Simulation summary

ωB97X-D3(BJ) gives gaseous Se(NCO)2 (name: bis(isocyanato)selenium) a zero-point energy EZP of 0.727 eV, an ω_min (harmonic) of 15 1/cm and a highest harmonic frequency of 2328 1/cm.

transition-state theory on rev-vdW-DF2//r²SCAN+rVV10 predicts that the reaction RuO4 → RuO3* + O* at a full inhibitor layer of pyrrole (bound by pyrrole → C4H4N* + ½ H2; 4.0 per nm²) on bare Cu(111) (1.48 nm² cell, gas at 10 Pa) (remark: not checked against measurements; its electronic state is in doubt; the inhibitors move aside, over an unknown barrier; the product can fall back, so it assumes a further step that takes 1 s; with estimated vibrations) has a lg(r_net / s⁻¹) per site, competing pathways excluded, T = 150 °C of -7.0, a lg(r_net / s⁻¹) per site, competing pathways excluded, T = 250 °C of -5.5 and a lg(r_net / s⁻¹) per site, competing pathways excluded, T = 350 °C of -4.5.